First-principles data

Q: What does DFT-r2SCAN give for the (10-14) surface of Al5Rh3O12 (space group R3)?
A: The surface formation energy is 1.75 J/m².

Task: estimate the r²SCAN+U+rVV10 result for CuCr2O6(OH)2 (space group P21/c).
Answer: bulk modulus B_0 27 GPa

Task: estimate the DFT-r2SCAN result for the (21-30) GeRu₃ surface (space group P6₃/mmc).
Answer: surface formation energy 1.75 J/m²

Q: What does r²SCAN+rVV10 give for cubic BaF2 (space group Fm-3m)?
A: The ΔE_f is -4.22 eV/atom.
Experimentally, it has a formation enthalpy of -4.1703 eV/atom (298 K).